* hydroxylated (101) face of α-cristobalite SiO2 with 4.9 OH nm⁻² present as single silanols, band of the Si-O stretch of O bonded to Hf and Si (mixed with the symmetric Hf-O stretch of O bonded to Hf and Si; the higher in wavenumber of 2 such; one mode per cell) at the reacting site after the step Hf-O-H* + SiH3(NiPr2) → Hf-O-SiH3* + HNiPr2 (earlier: HfCl4 binds at O-H and loses Cl as HCl, then H2O replaces the grafted group's Cl with OH, releasing HCl (three times)), 1.6 nm² cell: GGA-PBEsol (remark: the product may have lower forms) average interatomic distance in the bonds that stretch 1.634 Å
* Co (space group Fm-3m), Ti-C pair (Ti on Co's site and interstitial C), 108-site supercell, 3.05 Å apart, sharing 3 host neighbours, C beside 6 Co: r²SCAN relaxation volume change ΔV_rel on pairing -0.2 Å^3, max. displacement of a matrix atom 0.11 Å, Ti Bader charge 1.34 e, closest Ti-Co contact 2.53 Å, Ti off-site displacement 0.02 Å, C Bader charge -0.96 e
* H_O in a-InZnO (In:Zn = 1:5), mean over 3 sites with 1 In + 3 Zn around the site: HSE (remark: a learned potential made the glass; not checked against measurements; in r2SCAN it would probably ionise first at some sites) easiest single-hop barrier for conversion of metal-bound hydrogen to hydroxyl, charge state +1 1.32 eV
* defect complex of an oxygen vacancy and an added hydrogen atom near the a-La2O3/a-SiO2 heterointerface, 2.4 Å into the amorphous La2O3 from interface 1: HSE (remark: one site in one model; the passivant doesn't stay bonded at the defect; an unsure charge correction; its depth differs with its charge; this method missed its lab check) +3/+1 CTL referenced to the VBM of amorphous La2O3 2.84 eV
* hydroxylated (-111) surface of monoclinic HfO2 (2.3 terminal OH/nm², 2.3 bridging OH/nm², 2.3 H2O/nm²), N atom (in C12H33HfN4; bonded to 2 C and Hf; one of 2 alike) of reacted Hf(NEtMe)4 (turned into C12H33HfN4 (with H from the slab, on Hf and O)), coverage 0.76 per nm²: r2SCAN on r2SCAN+rVV10 geometries (remark: other products may be lower) ground-state Bader charge of N -1.26 e, Bader charge on N in the core-hole state, including the charge of the hole -1.19 e, extra electrons in the adsorbate's Bader volumes with the core hole relative to the ground state (overestimate of charge transfer) 0.16
* gallium(III) antimonide-I, I substituting for Sb, in the growth that favours it most, with chemical potentials relative to the elements of -1.06 eV for I and -0.42 eV for Sb: r2SCAN+rVV10 with HSE06 band edges (remark: an unsure finite-size correction; not converged with the cell's size; not checked against measurements) formation energy in the +1 charge state with the Fermi level at the valence band maximum 1.89 eV
* Ru(C6H6)(tmm) adsorbed on Ru(0001) precovered with 3.1 tmm per nm², 1.59 nm² cell, tmm: trimethylenemethane: RPBE//rev-vdW-DF2 (remark: the same calculation in rev-vdW-DF2 missed its lab check on clean surfaces) Ead (negative = bound) 0.33 eV
* a-SiOCN (11 at.% H, Si40O40N18C10H14 supercell), reaction Si-O + H2S → Si-SH + H-O of one molecule with one Si-O bond, at one 1.62 Å bond picked as typical, with the attacked Si bonded to 3 O and 1 N, and the leaving O to 2 Si at an angle of 120° to the bond: r2SCAN on r2SCAN+rVV10 geometries (remark: barely checked against measurements; the glass is a bond-switching model; probably about 0.2 eV too low, to judge by coupled cluster on molecules; the attacked bond doesn't fully break) ETS (vs. free gas + empty glass) 3.04 eV, ΔE‡ relative to the molecule's lowest minimum beside the bond 3.15 eV
* α-Al2O3 (space group R-3c), F on O's site next to Zr on Al's site, charge +1, spin 1/2, about C1 symmetry, nucleus: O with 4 Al at 1.89 to 2.02 Å, 3.04 Å from the atom with the most spin: DD-PBE0 on HSE06 geometries a_iso(¹⁷O) -11.2 MHz, uniaxial hyperfine constant b of the oxygen-17 nucleus (A∥ = a + 2b) -1.30 MHz, electric quadrupole interaction constant eQV_zz/h of O-17 2.52 MHz, N↑ − N↓ in the atom's Voronoi cell 0.011 electrons
* 4H-carborundum, Mg substituting for Si next to Mg substituting for Si, 4H polytype, charge -1, spin 3/2, on the hexagonal site of Si and the quasi-cubic site of Si, about C1 symmetry, nucleus: Si with 4 C at 1.81 to 1.89 Å, 3.89 Å from the atom with the most spin: PBEsol on HSE06 geometries (remark: the isotropic part lacks core polarization) Fermi-contact hyperfine coupling a for silicon-29 6.85 MHz, ²⁹Si anisotropic hyperfine parameter b (with A∥ = a + 2b) -0.41 MHz
* rutile TiO2(110), clean surface, reaction NH3 → NH2* + H* (dissociative adsorption), 1.15 nm² cell: HSE06-D3(BJ)//r2SCAN+rVV10 (remark: r2SCAN+rVV10 missed its lab check on barriers; sensitive to the slab's thickness) forward reaction barrier from the adsorbed state 0.76 eV, ΔETS with reactants at infinite separation as reference -0.66 eV, energy barrier of the reverse step 0.07 eV
* Pca21 HfO2 with N replacing 1.56% of the anions and H replacing 1.56% of the anions, stress-free, Hf32O62NH cell, single domain, axis 1 the long one and 3 along the polarization as counted from fluorite: LDA (remark: not checked against measurements) stiffness matrix element C11 432 GPa, stiffness matrix element C22 416 GPa, stiffness matrix element C33 408 GPa, stiffness matrix element C23 142 GPa, stiffness matrix element C13 137 GPa, stiffness matrix element C12 172 GPa
* monoclinic ZrO2 (space group P21/c), Re on Zr's site: r²SCAN minimum Re–O interatomic distance in charge state -3 2.06 Å, Re displacement from the ideal lattice site, charge state -3 0.71 Å
* zinc-blende Si0.5Ge0.5 (space group F-43m, no. 216), Ir substituting for Si, an ordered alloy, charge 0, spin 1/2, about C3v symmetry, nucleus: Ir with 4 Ge at 2.38 to 2.39 Å, part of the defect and with the most spin: DD-PBE0 on HSE06 geometries (remark: transition-metal guests' couplings missed their lab check; the orbital term is left out, and may be large; the isotropic part lacks core polarization) anisotropic ¹⁹³Ir hyperfine constant b (A∥ = a + 2b) 21.5 MHz
* (100) silicon with a 2×1 dimer reconstruction and every dimer atom singly H-terminated, etch step (*Si)2(*SiH)Si• + NF3(g) → (*Si)2(*SiH)SiF + NF2(g) (the dangling bond taking F from NF3), 1.18 nm² cell: RPBE//r2SCAN+rVV10 (remark: not checked against measurements) E_ads = E(surface + reactant) − E(surface) − E(reactant) 0.14 eV, energy of reaction for infinitely separated reactants and products -3.01 eV, ΔE_rxn from isolated reactants to adsorbed products (before desorption) -2.85 eV, desorption energy E_des of the volatile product -0.16 eV
* cubic scandium(III) oxide (space group Ia-3, no. 206), interstitial Ru atom: r²SCAN minimum Ru–O interatomic distance in charge state +3 2.06 Å, minimum Ru–O interatomic distance in charge state +2 2.11 Å, minimum Ru–O interatomic distance in charge state +1 2.13 Å, minimum Ru–O interatomic distance in charge state 0 2.12 Å